First-principles data

CaRhGa2 (Pnma) / r²SCAN / V/N 18.7 Å3/atom
orthorhombic ScVB3 (Cmcm) / r²SCAN / V/N 9.6 Å3/atom
Ti3Co2Cu (P4/mmm) / r²SCAN / V/N 13.7 Å3/atom
Cs2PaI5Br (I4mm) / r²SCAN+rVV10 / V/N 45.1 Å3/atom
monoclinic Na3CePu2S6 (C2/m) / r²SCAN / V/N 24.2 Å3/atom
orthorhombic PbSc2NpO8 (Cmmm) / r²SCAN / V/N 13.1 Å3/atom
monoclinic Na3Cu2IrO6 (C2/m) / r²SCAN / V/N 10.5 Å3/atom
tetragonal Y4PtIn3 (P4/mmm) / r²SCAN / V/N 25.2 Å3/atom
monoclinic Na3Ba2NpO6 (C2/m) / r²SCAN+U / V/N 17.1 Å3/atom
Cu10Si3 (P63/m) / r²SCAN / V/N 11.9 Å3/atom
Pd8SbP2 (C2/m) / r²SCAN / V/N 15.3 Å3/atom
hexagonal Ti6Ga2C (P-62m) / r²SCAN / V/N 14.8 Å3/atom
orthorhombic ScCo2B6 (Immm) / r²SCAN / V/N 8.3 Å3/atom
monoclinic Y6Au2Se3S (C2/m) / r²SCAN / V/N 24.3 Å3/atom
monoclinic GaTeS3 (P2_1/c) / r²SCAN+rVV10 / V/N 25.1 Å3/atom
YPd2Ga2 (I4/mmm) / r²SCAN / V/N 18.6 Å3/atom